DFT results

Calculations on the surface reaction CCHCHC_ads → CCHCC_ads + H_ads on single-crystal W(110) with rev-vdW-DF2 (remark: this method missed its lab check) yield an activation barrier from the adsorbed reactant of 0.98 eV. Calculations on CHNH* → HCN* + H* on the Si-terminated tetragonal WSi2(112) surface with RPBE//rev-vdW-DF2 yield an activation barrier from the adsorbed reactant of 1.01 eV. Calculations on Mo–PF2 bond cleavage in adsorbed Mo(PF2), giving Mo* + PF2*, on Mo(110) with r2SCAN+rVV10//rev-vdW-DF2 (remark: the same calculation in rev-vdW-DF2 missed its lab check; the saddle has no imaginary mode on a rigid slab) yield an activation barrier from the adsorbed reactant of 0.15 eV. With optB88-vdW//rev-vdW-DF2, we obtain for SiBrI* dissociation to SiBr* + I* over Si-terminated TiSi(210) (lattice constants b < c < a) (remark: the same calculation in rev-vdW-DF2 missed its lab check) an activation barrier from the adsorbed reactant of 0.10 eV. Calculations on the reaction Al(CH3CH(CH2)CH3)Cl* → Al(CH3CH(CH2)CH3)* + Cl* on Al-terminated θ-CuAl2(001) with RPBE//rev-vdW-DF2 yield an activation barrier from the adsorbed reactant of 0.38 eV. Calculations on breakdown of CH3NH already adsorbed on N/Ti-terminated TiN(100) into CH3* and NH* with optB88-vdW//rev-vdW-DF2 (remark: the same calculation in rev-vdW-DF2 missed its lab check) yield an activation barrier from the adsorbed reactant of 2.39 eV. With r2SCAN+rVV10//rev-vdW-DF2, we obtain for dissociation of adsorbed SiI2 into SiI* and I* on Si-terminated TaSi2(10-12) (remark: the same calculation in rev-vdW-DF2 missed its lab check) an activation barrier from the adsorbed reactant of 0.01 eV and an energy of the transition state relative to the gas-phase reactant of -2.54 eV. With RPBE//rev-vdW-DF2, we obtain for the reaction CH3C(CH)C(CH2)(CH3)O* → CH3C(C)C(CH2)(CH3)O* + H* on Ru(0001) an activation barrier from the adsorbed reactant of 0.10 eV. With RPBE//rev-vdW-DF2, we obtain for the reaction Ru(Me-amd)* → Ru(CH3NC(CH3)NCH2)* + H* on Ru/Si-terminated CsCl-type RuSi(110) (Me-amd: N,N'-dimethylacetamidinate) an activation barrier from the adsorbed reactant of 1.13 eV. With RPBE//rev-vdW-DF2, we obtain for dissociation of adsorbed SiBr2Cl into SiBr2* and Cl* on Si-terminated NbSi2(10-12) an activation barrier from the adsorbed reactant of 0.27 eV. With RPBE//rev-vdW-DF2, we obtain for the reaction Zr(CH3)Cp2* → Zr(CH3)(Cp)* + (Cp)* on Si-terminated ZrSi2(021) (axes c < a < b) (remark: DFT didn't follow the whole path; further bonds break past the saddle) an activation barrier from the adsorbed reactant of 0.77 eV. Calculations on the reaction SiH4* → SiH3* + H* on Ni/Si-terminated NiSi(111) precovered with 1.9 acac per nm² (1.54 nm² cell, acac: acetylacetonate) with optB88-vdW//rev-vdW-DF2 (remark: the same calculation in rev-vdW-DF2 missed its lab check on clean surfaces' barriers) yield an activation barrier from the adsorbed reactant of 0.30 eV, a reverse activation barrier from the separately adsorbed products of 1.28 eV and an energy of the transition state relative to the gas-phase reactant of -0.09 eV.